compound	system	method	remark	result
In-Zn-O in the amorphous phase (In:Zn at. ratio 1:3)	In atom (bonded to 5 O at 2.01 to 2.27 Å), undefected host, quenched structure no. 1	HSE06 on r²SCAN geometries	such values missed their lab check, which had only other elements; a learned potential made the glass	quadrupole coupling C_Q of ¹¹⁵In -270 MHz
low-density a-InGaZnO4 (ρ = 4.75 g/cm³)	In atom (bonded to 5 O at 2.09 to 2.16 Å), undefected host, quenched structure no. 6	r²SCAN	such values missed their lab check, which had only other elements; a learned potential made the glass	quadrupole coupling C_Q of ¹¹⁵In 203 MHz; field-gradient asymmetry η 0.89
am-In2O3	In atom (bonded to 6 O; 3.35 Å from the defect) at an O vacancy holding one H (charge +1; as H on metal; the missing O was bonded to 3 In; nearest metals In at 1.6 Å, In at 2.2 Å, In at 2.4 Å, In at 3.1 Å and In at 3.8 Å)	r²SCAN	such values missed their lab check, which had only other elements; a learned potential made the glass; includes a lasting rearrangement of the glass	quadrupole coupling C_Q of ¹¹⁵In 231 MHz; field-gradient asymmetry η 0.33
a-InGaZnO (In:Ga:Zn = 2:2:1)	In atom (bonded to 5 O; 3.20 Å from the defect) at interstitial H (charge +1; as a hydroxyl; nearest metals Ga at 2.3 Å, Ga at 2.4 Å, Ga at 2.6 Å, Zn at 2.7 Å and In at 2.7 Å)	LAK on r²SCAN geometries	such values missed their lab check, which had only other elements; a learned potential made the glass	quadrupole coupling C_Q of ¹¹⁵In 135 MHz
amorphous In-Ga-Zn oxide (In:Ga:Zn = 2:1:1)	In atom (bonded to 5 O; 2.95 Å from the defect) at interstitial H (charge -1; as a hydroxyl; nearest metals Zn at 2.1 Å, Zn at 2.3 Å, Ga at 2.3 Å, In at 2.7 Å and In at 3.0 Å)	HSE06 on r²SCAN geometries	such values missed their lab check, which had only other elements; a learned potential made the glass; it may ionize in a larger cell; metals trap two of the electrons, and in HSE06 such forms are almost never as stable as charge +1	quadrupole coupling C_Q of ¹¹⁵In 203 MHz
a-InGaZnO (In:Ga:Zn = 4:1:1)	In atom (bonded to 6 O; to 5 O without the defect; 3.14 Å from the defect) at interstitial H (charge -1; as a hydroxyl; nearest metals Ga at 2.5 Å, In at 2.6 Å, In at 2.7 Å, Ga at 2.8 Å and In at 3.1 Å)	r²SCAN	such values missed their lab check, which had only other elements; a learned potential made the glass; metals trap two of the electrons, and in HSE06 such forms are almost never as stable as charge +1; includes a lasting rearrangement of the glass; the sign means little, as η is near 1	quadrupole coupling C_Q of ¹¹⁵In -168 MHz; field-gradient asymmetry η 0.99
In-Ga-O in the amorphous phase (In:Ga at. ratio 2:1)	In atom (bonded to 5 O; 3.31 Å from the defect) at an O vacancy (charge +2; the missing O was bonded to 3 In and 1 Ga; nearest metals Ga at 2.1 Å, In at 2.4 Å, In at 2.6 Å, Ga at 3.2 Å and In at 3.3 Å)	HSE06 on r²SCAN geometries	such values missed their lab check, which had only other elements; a learned potential made the glass	quadrupole coupling C_Q of ¹¹⁵In -314 MHz
a-InGaZnO (In:Ga:Zn = 3:1:2)	In atom (bonded to 6 O; 3.86 Å from the defect) at an O vacancy holding one H (charge +1; as H on metal; the missing O was bonded to 3 In and 1 Zn; nearest metals Zn at 1.8 Å, In at 2.1 Å, In at 2.5 Å, In at 2.6 Å and Zn at 3.6 Å)	LAK on r²SCAN geometries	such values missed their lab check, which had only other elements; a learned potential made the glass	quadrupole coupling C_Q of ¹¹⁵In -271 MHz